{"compound": "LaPbBaPO₆", "space_group": "F4̄3m, no. 216", "system": "(001) biaxial strain, ε = +1%", "method": "DFT-PBEsol", "volume [Å³/atom]": 13.6}
{"compound": "SnSi₃C₂Ge₂", "space_group": "Cmm2, no. 35", "method": "PW91", "calculated band gap [eV]": 0.00}